r2SCAN+rVV10 predicts that the etch step *TiCl + *Cl → TiCl2(g) (the Ti is an adatom, and takes Cl from the terrace) on Ti(0001) with 3.4 Cl per nm² on its terrace (1.19 nm² cell) (remark: not checked against measurements; r2SCAN+rVV10's magnetism here may be an artefact; the open-shell product is less sure) has a largest cumulative energy rise from any state to a later one on the reaction and desorption pathway of 4.55 eV.
r2SCAN with HSE06 band edges predicts that a chlorine interstitial (Cl_i) in Al7BN8 (Cm) (alloy with an ordered atomic arrangement) (remark: a lower state may be missing; the host's gap may be too narrow; the guest may have taken a host atom's site) has a (2+/1+) CTL above the VBM of 1.35 eV, a (2+/1+) CTL below the CBM of 3.73 eV, a (1+/1−) CTL above the VBM of 2.94 eV and a (1+/1−) CTL below the CBM of 2.15 eV.
PBE0-D3(BJ)//ωB97X-D3(BJ) gives the gas-phase dissociative ionization e⁻ + VO(OMe) → V(OMe)⁺ + O + 2 e⁻ (remark: not checked against measurements) an Eth (thermochemical, 0 K) of 12.67 eV.
r²SCAN predicts that a Zn atom (bonded to 4 O; 3.01 Å from the defect) at an O vacancy holding one H (charge -1; as H on metal; the missing O was bonded to 3 In and 1 Zn; nearest metals Zn at 1.7 Å, In at 2.1 Å, In at 2.4 Å, In at 2.5 Å and In at 3.5 Å) in amorphous In-Ga-Zn-O (In:Ga:Zn = 3:1:2) (remark: not checked against measurements; a learned potential made the glass; it may ionize in a larger cell; metals trap two of the electrons, and in HSE06 such forms are almost never as stable as charge +1; without the cell's charged background, about 0.2 eV higher per unit of positive charge; with the core hole its sign may differ) has a Zn 1s XPS binding energy shift (initial-state approximation) referenced to the mean of all Zn sites in the defect-free film of 0.15 eV and an initial-state Zn 1s core-level shift (CLS) from the same atom's binding energy in the pristine structure of 0.00 eV.
optB88-vdW//r2SCAN+rVV10 predicts that the reaction HfCp2Me2 → HfC12H16* (in which its Hf-C bond parts; HfCp2Me2 = bis(cyclopentadienyl)dimethylhafnium) on Mo native oxide, modeled as a-MoO3 with 4.1 OH/nm² (supercell area of 1.46 nm²) (remark: not checked against measurements; one patch of a glass that a learned potential made) has a reaction energy with the products still adsorbed, referenced to the separated reactants of -3.49 eV.
r2SCAN with semicore states gives an O atom (bonded to 2 In and 1 Ga at 1.82 to 2.08 Å) in amorphous In-Ga-Zn-O (In:Ga:Zn = 10:1:1) (defect-free quenched configuration #2) (remark: such values missed their lab check; a learned potential made the glass) a ¹⁷O NMR quadrupolar coupling parameter C_Q of 4.99 MHz.
DD-PBE0 on HSE06 geometries gives W on Ti's site in rutile TiO2 (P42/mnm) (charge +1, spin 1/2, about D2h symmetry, nucleus: O with 3 Ti at 1.94 to 1.97 Å, 4.62 Å from the atom with the most spin, mean of 4 alike) a ¹⁷O hyperfine coupling (Axx + Ayy + Azz)/3 of -0.12 MHz, an anisotropic ¹⁷O hyperfine coupling constant b (A∥ = a + 2b) of -0.45 MHz and a spin density integrated over the atom's Voronoi cell of 0.002 electrons.
B2GP-PLYP-D3(BJ)//ωB97X-D3(BJ) gives the ZrOF⁻ + F dissociation channel of electron attachment to an isolated ZrOF2 molecule (remark: not checked against measurements) an Eth (thermochemical, 0 K) of 5.01 eV.